Calculations on AuInS₂ (space group P6₃/mmc) (at 600 K) with r2SCAN yield a wavenumber below which vibrational modes carry 50% of the heat current of 40 cm-1 and a wavenumber below which vibrational modes carry 90% of the heat current of 106 cm-1. Calculations on Ag₂BiO₃ (space group Pnn2) with r2SCAN with spin–orbit coupling (remark: The undoped crystal's own electrons and holes change the coefficient by 10 μV/K or more up to 10¹⁹ per cm³ at 900 K, and the second set's often at heavier doping and lower temperature too. Those values hang on the gap, and on giving electrons and holes the same relaxation time. r2SCAN usually makes a gap too narrow. HSE06 gives these bands a gap of 1.50 eV) yield a Seebeck coefficient at zero doping and 600 K with 1/τ(E) ∝ DOS(E) of 683 μV/K and a Seebeck coefficient at zero doping and 900 K with 1/τ(E) ∝ DOS(E) of 439 μV/K. Calculations on Ga8BiAs7 (space group F-43m) (at 600 K) with r2SCAN yield a κ_ph of 8.3 W/(m K), a κ_L (isotopically pure) of 8.4 W/(m K), a lattice thermal conductivity at a crystallite size of 100 nm of 4.9 W/(m K), a thermal diffusivity due to phonons of 4.9 mm²/s, an isochoric heat capacity Cv of 1.71 MJ/(m³ K) and an anharmonic phonon linewidth as a percentage of phonon frequency (weighted by heat capacity) of 1.3. Calculations on BaY2Ge3O10 (space group P21/m) (at 600 K) with r2SCAN yield a wavenumber below which vibrational modes carry 50% of the heat current of 49 cm-1 and a wavenumber below which vibrational modes carry 90% of the heat current of 219 cm-1. Calculations on BaCa2WN4 (space group Pmn21) with r2SCAN (remark: signs depend on the cell's orientation) yield a r33^el of 1.56 pm/V, a r51^el of -1.31 pm/V, a r42^el of -1.16 pm/V, a r13^el of -1.28 pm/V and a r23^el of -1.18 pm/V. With r2SCAN, we obtain for CsK₂Ho(PO₄)₂ (space group P-3m1) a static dielectric constant κ of 8.4. Calculations on hole transport in Pb₃Ti₂O₇ (space group I4/mmm) with HSE06 with spin–orbit coupling yield an absolute Seebeck coefficient S(T = 900 K) at doping level N = 1e+18 cm⁻³ of 648 μV/K, an absolute Seebeck coefficient S(T = 900 K) at doping level N = 1e+19 cm⁻³ of 450 μV/K, an absolute Seebeck coefficient S(T = 900 K) at doping level N = 1e+20 cm⁻³ of 254 μV/K and an absolute Seebeck coefficient S(T = 900 K) at doping level N = 1e+21 cm⁻³ of 97 μV/K. Calculations on free carriers (electrons) in PbP₇ (space group P2₁/c) with r2SCAN with spin–orbit coupling (remark: The undoped crystal's own electrons and holes change the coefficient by 10 μV/K or more up to 10¹⁹ per cm³ at 900 K, and the second set's often at heavier doping and lower temperature too. Those values hang on the gap, and on giving electrons and holes the same relaxation time. r2SCAN usually makes a gap too narrow. HSE06 gives these bands a gap of 1.21 eV) yield an absolute Seebeck coefficient S(T = 600 K) at doping level N = 1e+18 cm⁻³ of -648 μV/K, an absolute Seebeck coefficient S(T = 600 K) at doping level N = 1e+19 cm⁻³ of -451 μV/K, an absolute Seebeck coefficient S(T = 600 K) at doping level N = 1e+20 cm⁻³ of -258 μV/K and an absolute Seebeck coefficient S(T = 600 K) at doping level N = 1e+21 cm⁻³ of -94 μV/K. Calculations on hole transport in MgHfPd₂Bi₂ (space group I-42d) with r2SCAN with spin–orbit coupling (remark: The undoped crystal's own electrons and holes change the coefficient by 10 μV/K or more up to 10¹⁹ per cm³ at 300 K, up to 10²⁰ at 600 K and up to 10²⁰ at 900 K, and the second set's often at heavier doping and lower temperature too. Those values hang on the overlap, and on giving electrons and holes the same relaxation time. HSE06 gives these bands no gap) yield an absolute Seebeck coefficient S(T = 300 K) at doping level N = 1e+18 cm⁻³ of 40 μV/K, an absolute Seebeck coefficient S(T = 300 K) at doping level N = 1e+19 cm⁻³ of 69 μV/K, an absolute Seebeck coefficient S(T = 300 K) at doping level N = 1e+20 cm⁻³ of 86 μV/K and an absolute Seebeck coefficient S(T = 300 K) at doping level N = 1e+21 cm⁻³ of 33 μV/K. With r2SCAN+rVV10, we obtain for BaGdCl₅ (space group C2/c) (remark: without LO-TO splitting) a highest optical phonon frequency at Γ of 267 cm-1. Calculations on electrons in Ba2CaWO6 (space group I4/m) with r2SCAN with spin–orbit coupling yield an absolute Seebeck coefficient S(T = 300 K) at doping level N = 1e+18 cm⁻³ of -589 μV/K, an absolute Seebeck coefficient S(T = 300 K) at doping level N = 1e+19 cm⁻³ of -392 μV/K, an absolute Seebeck coefficient S(T = 300 K) at doping level N = 1e+20 cm⁻³ of -207 μV/K and an absolute Seebeck coefficient S(T = 300 K) at doping level N = 1e+21 cm⁻³ of -72 μV/K. With r2SCAN with spin–orbit coupling, we obtain for holes in AuNb(PO4)2 (space group C2/m) (remark: The undoped crystal's own electrons and holes change the coefficient by 10 μV/K or more up to 10¹⁹ per cm³ at 900 K, and the second set's often at heavier doping and lower temperature too. Those values hang on the gap, and on giving electrons and holes the same relaxation time. r2SCAN usually makes a gap too narrow. HSE06 gives these bands a gap of 2.25 eV; The holes are so heavy that they may hop rather than move in bands, which the calculation assumes) a largest ratio of power factor to scattering time at 300 K of 5.4 ×10¹⁰ W/(m K² s), a largest ratio of power factor to scattering time at 600 K of 3.7 ×10¹⁰ W/(m K² s) and a largest ratio of power factor to scattering time at 900 K of 2.9 ×10¹⁰ W/(m K² s). Calculations on Cu₂SiSe₂S (space group Cmc2₁) with r2SCAN yield a maximum longitudinal piezoelectric stress coefficient of 0.31 C/m², a piezoelectric coefficient d_33 maximized over crystal orientation of 2.0 pC/N, a largest shear piezoelectric strain coefficient of 3.5 pC/N, a magnitude of the hydrostatic piezoelectric coefficient d_h of 2.0 pC/N, a maximum longitudinal piezoelectric voltage coefficient of 18.5 mV m/N and a highest thickness coupling coefficient k_t² of 0.6 %. Calculations on cubic Ti₃Sb with r2SCAN yield a rate of change of the top mode's frequency with pressure of 2.5 cm-1/GPa, a Grüneisen parameter of the highest-frequency mode of 1.07, a lowest mode Grüneisen parameter γ_i, excluding modes below 50 cm-1 of 1.07 and an elastic bulk modulus of 121 GPa. Calculations on SrSb₂F₁₂ (space group P-1) with r2SCAN+rVV10 yield a Sr-projected ⟨ω_ph⟩ of 108 cm-1, a Sb-projected ⟨ω_ph⟩ of 246 cm-1 and a F-projected ⟨ω_ph⟩ of 328 cm-1. With r2SCAN, we obtain for 1:2 ordered perovskite Ba₃MgTa₂O₉ (at 600 K) a median free path of the heat carriers of 12 nm, a median speed of heat-carrying phonons of 2.8 km/s and a median lifetime of heat-carrying phonons of 4.6 ps. Calculations on La₂MgO₂Se₂ (space group P-4m2) with r2SCAN yield a wavenumber of the most intense infrared band of 305 cm-1, an intensity of the strongest IR band of 2646 km/mol, a total infrared intensity of 4871 km/mol and a highest LO frequency of the IR-active modes of 544 cm-1. Calculations on Ba₃Co₂RuO₉ (space group Cm) (at 600 K) with r2SCAN+U yield a κ_ph of 2.3 W/(m K), a κ_L (isotopically pure) of 2.3 W/(m K), a lattice thermal conductivity at a crystallite size of 100 nm of 2.0 W/(m K), a thermal diffusivity due to phonons of 0.78 mm²/s, an isochoric heat capacity Cv of 2.94 MJ/(m³ K) and an anharmonic phonon linewidth as a percentage of phonon frequency (weighted by heat capacity) of 4.4. Calculations on ZnMn₂GeO₆ (space group R3) with r2SCAN+U yield an ω_max of 669 cm-1, a phonon band center of 375 cm-1, a Debye temperature from the mean phonon frequency of 719 K, a largest phonon band gap of 15 cm-1, a phonon zero-point energy E_ZP of 69.7 meV/atom and a mass-specific isochoric heat capacity at 298 K of 0.543 kJ/(kg K). Calculations on electrons in MgS2O6F2 (space group P-3) with HSE06 with spin–orbit coupling yield a largest ratio of power factor to scattering time at 300 K of 3.2 ×10¹⁰ W/(m K² s), a largest ratio of power factor to scattering time at 600 K of 8.9 ×10¹⁰ W/(m K² s) and a largest ratio of power factor to scattering time at 900 K of 16 ×10¹⁰ W/(m K² s). Calculations on BaCuV₂O₇ (space group Pnma) (at 600 K) with r2SCAN yield a median v_g (heat carriers, lowest-κ direction) of 2.0 km/s and a median relaxation time τ of the heat carriers in the most thermally resistive direction of 3.5 ps. Calculations on free carriers (electrons) in Bi₂OSe₂ (space group Cmc2₁) with HSE06 with spin–orbit coupling yield an absolute Seebeck coefficient S(T = 600 K) at doping level N = 1e+18 cm⁻³ of -406 μV/K, an absolute Seebeck coefficient S(T = 600 K) at doping level N = 1e+19 cm⁻³ of -218 μV/K and an absolute Seebeck coefficient S(T = 600 K) at doping level N = 1e+20 cm⁻³ of -85 μV/K. With HSE06, we obtain for SnGe3S4 (space group Pm) an optical permittivity ε_opt of 10.8, a refraction index of 3.29, an optical anisotropy Δn of 0.180, an optical reflectivity at photon energies below E_g of 0.284 and an optical polarizability of 32.0 Å³ per formula unit. Calculations on Mg2Pt5B (space group I4mm) with PBEsol with spin–orbit coupling yield an electrical resistivity at 300 K of 17.0 μΩ·cm. Calculations on Ga₂GeO₅ (space group Pnnm) (at 600 K) with r2SCAN yield a lattice thermal conductivity along the a axis of 1.5 W/(m K), a phonon thermal conductivity along b of 2.1 W/(m K) and a c-axis phonon thermal conductivity k_ph of 2.2 W/(m K). Calculations on electrons in HfTiO4 (space group P-1) with r2SCAN with spin–orbit coupling (remark: The electrons are so heavy that they may hop rather than move in bands, which the calculation assumes) yield an absolute Seebeck coefficient S(T = 600 K) at doping level N = 1e+18 cm⁻³ of -846 μV/K, an absolute Seebeck coefficient S(T = 600 K) at doping level N = 1e+19 cm⁻³ of -647 μV/K, an absolute Seebeck coefficient S(T = 600 K) at doping level N = 1e+20 cm⁻³ of -449 μV/K and an absolute Seebeck coefficient S(T = 600 K) at doping level N = 1e+21 cm⁻³ of -252 μV/K. With r2SCAN, we obtain for thortveitite (Sc₂Si₂O₇) (at 600 K) a lattice thermal conductivity along the a axis of 5.0 W/(m K), a phonon thermal conductivity along b of 4.5 W/(m K) and a c-axis phonon thermal conductivity k_ph of 5.1 W/(m K). Calculations on NiTiF6 (space group R-3) (at 300 K) with r2SCAN+U yield a κ_ph of 6.3 W/(m K), a κ_L (isotopically pure) of 6.3 W/(m K), a lattice thermal conductivity at a crystallite size of 100 nm of 5.0 W/(m K), a thermal diffusivity due to phonons of 2.3 mm²/s, an isochoric heat capacity Cv of 2.68 MJ/(m³ K) and an anharmonic phonon linewidth as a percentage of phonon frequency (weighted by heat capacity) of 2.5. With r2SCAN with spin–orbit coupling, we obtain for hole transport in PbS₂ (space group I4/mcm) (remark: The undoped crystal's own electrons and holes change the coefficient by 10 μV/K or more up to 10¹⁸ per cm³ at 300 K, up to 10¹⁹ at 600 K and up to 10¹⁹ at 900 K, and the second set's often at heavier doping and lower temperature too. Those values, of which some even have their sign reversed, hang on the gap, and on giving electrons and holes the same relaxation time. r2SCAN usually makes a gap too narrow. HSE06 gives these bands a gap of 0.25 eV) a largest ratio of power factor to scattering time at 300 K of 7.1 ×10¹⁰ W/(m K² s), a largest ratio of power factor to scattering time at 600 K of 26 ×10¹⁰ W/(m K² s) and a largest ratio of power factor to scattering time at 900 K of 56 ×10¹⁰ W/(m K² s). With r2SCAN, we obtain for AlSb (space group F-43m) a hole Fröhlich polaron binding energy of 5 meV and a binding energy E_b of the Frohlich electron polaron of 5 meV. With r2SCAN with spin–orbit coupling, we obtain for electrons in SiP2O7 (space group P63/m) an absolute Seebeck coefficient S(T = 900 K) at doping level N = 1e+18 cm⁻³ of -554 μV/K, an absolute Seebeck coefficient S(T = 900 K) at doping level N = 1e+19 cm⁻³ of -358 μV/K and an absolute Seebeck coefficient S(T = 900 K) at doping level N = 1e+20 cm⁻³ of -174 μV/K. With r2SCAN, we obtain for AgZn2InTe4 (space group I-42m) a n_o of 2.944 and a refractive index n_c (E ∥ c) of 2.958.